DFT results

HSE06+D3 predicts that ZrS₂I₂ (C2/m, #12) has an a-axis length of 7.283 Å, a cell parameter along the b axis of 12.36 Å, a c of 7.623 Å, a density ρ of 4.201 g cm⁻³, an average distance from each atom to its closest neighbor of 2.508 Å and a cell angle beta (conventional cell) of 109.5 deg.
PBEsol predicts that a (001) surface slab of Mg₅In₂Sn₂ (roughly 12 angstroms thick, using the ordered phase's crystallographic axes) has an a-axis length of 4.486 Å, a cell parameter along the b axis of 15.79 Å, an average distance from each atom to its closest neighbor of 3.044 Å and a height difference Δz between the highest and lowest atoms of 10.76 Å.